When a neutral V-on-Ir antisite (site 2 of 2) in VMoIr6 [P-6m2] (24-atom cell, from the pure elements) is calculated with HSE (remark: doubtful: it includes the strain energy of another functional's geometry), the formation enthalpy is 0.0 eV.

We ran HSE on a neutral hafnium antisite on the niobium site (Hf_Nb) in Hf2Nb2CN3 [P4/mmm, no. 123] (32-atom cell, from the pure elements) (remark: doubtful: it includes the strain energy of another functional's geometry) and found that its formation enthalpy is -1.5 eV.

When a neutral zirconium antisite on the gallium site (Zr_Ga) in zirconium gallium carbide Zr3GaC2 [P63/mmc, no. 194] (36-atom cell, from the pure elements) is calculated with SevenNet-l3i5 (machine-learned potential), the formation enthalpy is 1.7 eV.

When a neutral Ge vacancy (site 2 of 2) in La8PtGe5 [I-4] (28-atom cell, from the pure elements) is calculated with r²SCAN, the formation enthalpy is 2.6 eV.

We ran BEEF-vdW on a neutral nitrogen-site vacancy (V_N) (site 2 of 3) in scandium gallium aluminum nitride ScGa3Al2N6 [P-4m2, no. 115] (48-atom cell, from the pure elements) (remark: doubtful: it includes the strain energy of another functional's geometry) and found that its formation enthalpy is 4.3 eV.

We ran DFT-LDA on a neutral Sr vacancy (site 2 of 2) in SrAs [P-6m2] (32-atom cell, As-rich) (remark: doubtful: it includes the strain energy of another functional's geometry) and found that its formation enthalpy is 2.4 eV.

When a neutral oxygen-site vacancy (V_O) (site 3 of 4) in SiP2O7 [P21/c, no. 14] (40-atom cell, from the pure elements) is calculated with MACE-MPA-0+D3(BJ) (machine-learned potential), the formation enthalpy is 4.7 eV.

When the neutral hydrogen interstitial (H_i) in scandium palladium germanide Sc2Pd2Ge3 [P21/m, no. 11] (28-atom cell, from the pure elements) is calculated with PET-MAD-S 1.6 (machine-learned potential), the formation enthalpy is 0.5 eV.

When a neutral magnesium-site vacancy (V_Mg) (site 2 of 3) in intermetallic Mg5Rh6Bi [C2/m, no. 12] (36-atom cell, from the pure elements) is calculated with r²SCAN+D3(BJ), the formation enthalpy is 4.0 eV.

We ran MACE-MPA-0 (machine-learned potential) on a neutral Sn-on-Br antisite in La5Sn3Br [P63/mcm] (36-atom cell, from the pure elements) and found that its formation enthalpy is 2.5 eV.

We ran PET-OMat-S (machine-learned potential) on a neutral As interstitial in ZrPdAs [P31m] (27-atom cell, from the pure elements) and found that its formation enthalpy is 3.3 eV.

We ran HSE on a neutral sulfur-site vacancy (V_S) (site 2 of 6) in cadmium mercury zinc sulfide Cd4HgZnS6 [P3m1, no. 156] (36-atom cell, from the pure elements) (remark: doubtful: it includes the strain energy of another functional's geometry) and found that its formation enthalpy is 3.2 eV.

When a neutral palladium-site vacancy (V_Pd) (site 5 of 5) in intermetallic TiPd14Sn [P4/mmm, no. 123] (32-atom cell, from the pure elements) is calculated with r²SCAN+D3(BJ)-ATM, the formation enthalpy is 1.4 eV.

When the neutral selenium self-interstitial (Se_i) in Hg2Zn2Se3Te [P-4m2, no. 115] (32-atom cell, from the pure elements) is calculated with r²SCAN (remark: doubtful: the cell, or its vacuum, may be too small for this result), the formation enthalpy is 1.2 eV.

We ran GGA-PBEsol on a neutral hafnium-site vacancy (V_Hf) (14-fold site) in intermetallic Hf5Zn3 [P4/mmm, no. 123] (32-atom cell, Hf-rich) and found that its formation enthalpy is 1.9 eV.

When a neutral copper antisite on the scandium site (Cu_Sc) (14-fold site) in intermetallic Sc4Rh3Cu [P4/mmm, no. 123] (32-atom cell, from the pure elements) is calculated with r²SCAN, the formation enthalpy is 1.7 eV.

When a neutral phosphorus-site vacancy (V_P) (next to 3 Ca and 4 Mg) in calcium magnesium phosphide CaMg5P4 [P-3m1, no. 164] (40-atom cell, from the pure elements) is calculated with HSE (remark: doubtful: it includes the strain energy of another functional's geometry), the formation enthalpy is 4.0 eV.

When a neutral oxygen-site vacancy (V_O) in scandium niobium oxide Sc3NbO [Pm-3m, no. 221] (40-atom cell, from the pure elements) is calculated with r²SCAN, the formation enthalpy is 6.2 eV.

When a neutral tin antisite on the copper site (Sn_Cu) in intermetallic CoCuSn2 [P-6m2, no. 187] (32-atom cell, from the pure elements) is calculated with r²SCAN+rVV10, the formation enthalpy is 1.0 eV.

When a neutral H interstitial in MgTa2N4 [Cmcm] (42-atom cell, from the pure elements) is calculated with GGA-PBEsol, the formation enthalpy is -0.2 eV.

We ran GGA-PBEsol on a neutral Cu vacancy (site 2 of 2) in AuCu6In [P-6m2] (24-atom cell, from the pure elements) and found that its formation enthalpy is 0.8 eV.

When a neutral boron-site vacancy (V_B) in Sc2Ir5B2Si [P4/mbm, no. 127] (40-atom cell, from the pure elements) is calculated with r²SCAN+SOC (remark: doubtful: it includes the strain energy of another functional's geometry), the formation enthalpy is 0.5 eV.

When a neutral La vacancy (11-fold site) in LiLa3Ti4O12 [Cm] (40-atom cell, from the pure elements) is calculated with HSE (remark: doubtful: it includes the strain energy of another functional's geometry), the formation enthalpy is 3.1 eV.

When a neutral indium-site vacancy (V_In) in indium gallium aluminum arsenide In2GaAlAs4 [P-4m2, no. 115] (32-atom cell, from the pure elements) is calculated with r²SCAN, the formation enthalpy is 3.9 eV.

We ran r²SCAN on a neutral N-on-C antisite in Ti5Al2CN2 [R-3m] (40-atom cell, from the pure elements) and found that its formation enthalpy is -2.1 eV.

We ran PET-OMAD-S (machine-learned potential) on a neutral Zn vacancy in Cu3Zn [C2/m] (32-atom cell, Zn-rich) and found that its formation enthalpy is 1.6 eV.

We ran vdW-DF-cx on a neutral silicon antisite on the germanium site (Si_Ge) in ordered Sn0.125Ge0.25Si0.625 [I-42m, no. 121] (32-atom cell, from the pure elements) (remark: doubtful: it includes the strain energy of another functional's geometry) and found that its formation enthalpy is -0.1 eV.

When a neutral S interstitial in Sc8C3NS3 [R-3m] (30-atom cell, from the pure elements) is calculated with r²SCAN, the formation enthalpy is -4.5 eV.

When a neutral Sn-on-As antisite in Y10Sn3As3 [P-62m] (32-atom cell, from the pure elements) is calculated with DFT-LDA (remark: doubtful: it includes the strain energy of another functional's geometry), the formation enthalpy is 0.6 eV.

When a neutral iridium antisite on the lanthanum site (Ir_La) in intermetallic La3IrNi2Sn3 [P31m, no. 157] (27-atom cell, from the pure elements) is calculated with r²SCAN+SOC (remark: doubtful: it includes the strain energy of another functional's geometry), the formation enthalpy is 3.5 eV.

When a neutral antimony antisite on the copper site (Sb_Cu) in Sc4CuC2Sb [P-6m2, no. 187] (32-atom cell, from the pure elements) is calculated with HSE (remark: doubtful: it includes the strain energy of another functional's geometry), the formation enthalpy is -2.3 eV.

We ran r²SCAN on a neutral Cd vacancy (site 4 of 4) in CdZnTe2 [P1] (32-atom cell, from the pure elements) and found that its formation enthalpy is 2.8 eV.